Computed values

## Pt₄SSe₄Te₃ [P1, no. 1], substitutional iron impurity at the platinum site (FePt) (next to 1 S, 1 Se and 4 Te), site fraction 1/8
r²SCAN+rVV10 results
DOS near EF (about ±0.4 eV): 0.271 states/eV per atom
spin polarisation of the electronic states near the Fermi level: -15.43 %
net spin magnetic moment per cell: 1.11 μB
maximum local spin moment: 1.426 μB

## CuAu-type IrNb, substitutional lutetium impurity at the niobium site (LuNb), doped with 25% lutetium
HSE results
DOS near EF (about ±0.4 eV): 0.680 states/eV per atom

## Al₂GaCa [Pnma, no. 62]
r²SCAN results
DOS near EF (about ±0.4 eV): 0.300 states/eV per atom

## HfSc₂S₄ [Cmmm, no. 65], neutral hydrogen at an interstitial site (Hᵢ), 28 atoms/cell
HSE results
DOS near EF (about ±0.4 eV): 0.310 states/eV per atom

## GaRhYCa [Amm2, no. 38], substitutional lead impurity at the gallium site (PbGa), doped with 14.3% lead
HSE results
DOS near EF (about ±0.4 eV): 0.568 states/eV per atom

## Sn₂Nb [I4/mcm, no. 140]
HSE results
DOS near EF (about ±0.4 eV): 0.465 states/eV per atom

## Al₆CuRu₃ [C2, no. 5]
HISS results
DOS near EF (about ±0.4 eV): 0.236 states/eV per atom

## Zn₄Pt₂Ba [P4₂/mnm, no. 136]
DFT-LDA results
DOS near EF (about ±0.4 eV): 0.292 states/eV per atom

## MnLaNP [P4/nmm, no. 129], substitutional barium impurity at the lanthanum site (BaLa), site fraction 1/8
r²SCAN results
DOS near EF (about ±0.4 eV): 0.189 states/eV per atom
spin polarisation of the electronic states near the Fermi level: 14.28 %
net spin magnetic moment per cell: 14.6 μB
maximum local spin moment: 2.038 μB

## Ga₂ScLa [P4/mmm, no. 123]
r²SCAN results
DOS near EF (about ±0.4 eV): 0.580 states/eV per atom

## AlLa₃N [R-3m, no. 166], substitutional arsenic impurity at the nitrogen site (AsN), site fraction 1/7
GGA-PBEsol results
DOS near EF (about ±0.4 eV): 0.621 states/eV per atom

## HfZrNbN2 [R3m], B substituting for N (next to 3 Hf and 3 Zr), 25% B
SG4 results
DOS near EF (about ±0.4 eV): 0.486 states/eV per atom

## Mo2Re2S5Te3 [Pm], O substituting for S (site 4 of 5), 1 in 10
rVV10 results
DOS near EF (about ±0.4 eV): 0.475 states/eV per atom

## YLa₅Sb₆ [C2/m, no. 12], neutral antimony interstitial (Sbᵢ), 36 atoms/cell
r²SCAN+SOC results
DOS near EF (about ±0.4 eV): 0.201 states/eV per atom

## AlZn₂Sr₄Si₅ [P-6m2, no. 187], neutral strontium interstitial (Srᵢ), 36 atoms/cell
HSE results
DOS near EF (about ±0.4 eV): 0.285 states/eV per atom

## C15 Rh₂Yb, substitutional iridium impurity at the rhodium site (IrRh), site fraction 1/16
r²SCAN results
remark: 4f moments left out
DOS near EF (about ±0.4 eV): 0.877 states/eV per atom
spin polarisation of the electronic states near the Fermi level: -9.99 %
maximum local spin moment: 0.193 μB

## rock salt TaC, substitutional platinum impurity at the tantalum site (PtTa), site fraction 1/16
HSE results
DOS near EF (about ±0.4 eV): 0.275 states/eV per atom

## Co4NiCu [R3], neutral C interstitial, 24-atom cell
HISS results
remark: doubtful: the cells may be in different spin or electronic states, so their differences needn't come from the stated change
DOS near EF (about ±0.4 eV): 0.167 states/eV per atom
spin polarisation of the electronic states near the Fermi level: 10.12 %
net spin magnetic moment per cell: 34.02 μB
maximum local spin moment: 2.255 μB

## NbZr₄C₅ [I4/mmm, no. 139], substitutional tungsten impurity at the zirconium site (WZr) (site 2 of 2), doped with 25% tungsten
optB86b-vdW results
DOS near EF (about ±0.4 eV): 0.331 states/eV per atom

## Mn₃GeC [I4/mcm, no. 140]
HSE results
remark: doubtful: the result may owe much to the strain of another method's geometry
DOS near EF (about ±0.4 eV): 0.292 states/eV per atom
spin polarisation of the electronic states near the Fermi level: -8.64 %
maximum local spin moment: 3.192 μB

## Ru₆Hf₂C [Fm-3m, no. 225], substitutional boron impurity at the carbon site (BC), site fraction 1/4
HSE results
DOS near EF (about ±0.4 eV): 0.611 states/eV per atom

## L12 PtFe₃, substitutional gold impurity at the iron site (AuFe), site fraction 1/24
r²SCAN results
remark: doubtful: the cells may differ in a second way, such as a distortion that only some of them made, so their differences needn't come from the stated change
DOS near EF (about ±0.4 eV): 0.756 states/eV per atom
spin polarisation of the electronic states near the Fermi level: -72.19 %
net spin magnetic moment per cell: 72 μB
maximum local spin moment: 3.214 μB

## Zr₃MgN [Pmmm, no. 47], neutral missing zirconium atom (VZr) (site 2 of 2), 30 atoms/cell
r²SCAN results
DOS near EF (about ±0.4 eV): 0.629 states/eV per atom

## InAg₃La₃ [P-1, no. 2]
r²SCAN results
DOS near EF (about ±0.4 eV): 0.990 states/eV per atom

## NiCoTa₄ [Cmme, no. 67]
SOGGA11 results
DOS near EF (about ±0.4 eV): 0.925 states/eV per atom

## SnSiGe₂ [R3m, no. 160], substitutional bismuth impurity at the tin site (BiSn) (site 2 of 2), site fraction 1/8
GGA-PBEsol results
DOS near EF (about ±0.4 eV): 0.175 states/eV per atom

## GaAuNiPt [P4mm, no. 99]
r²SCAN+rVV10 results
DOS near EF (about ±0.4 eV): 0.365 states/eV per atom

## Ta₃Hf₂Si₄ [P2₁/c, no. 14], neutral missing silicon atom (VSi) (next to 4 Hf, 1 Si and 4 Ta), 36 atoms/cell
GGA-PBEsol results
DOS near EF (about ±0.4 eV): 0.318 states/eV per atom

## Ti2CGe [R-3m], Mo substituting for Ti, 1 in 14
HSE results
DOS near EF (about ±0.4 eV): 0.405 states/eV per atom

## Cu₄Pd [C2/m, no. 12]
HSE results
DOS near EF (about ±0.4 eV): 0.239 states/eV per atom

## Rh7Co [Fm-3m], Ag substituting for Rh (next to 12 Rh), 1 in 28
GGA-PBEsol results
remark: not the ground state
DOS near EF (about ±0.4 eV): 1.371 states/eV per atom
spin polarisation of the electronic states near the Fermi level: 0.42 %
maximum local spin moment: 1.945 μB

## HfNi4Au [F-43m]
r²SCAN+rVV10 results
DOS near EF (about ±0.4 eV): 0.664 states/eV per atom